Calculated properties

| Crystal | Symmetry | System | Method | Result |
|---|---|---|---|---|
| HfSnO4 | R-3m | - | PBEsol | formation energy -2.51 eV per atom |
| AlGaInP3 | Cm, no. 8 | (100) biaxial strain, ε = -0.75% | PET-OMat-S (machine-learned potential) | atomic volume 22.3 Å^3/atom |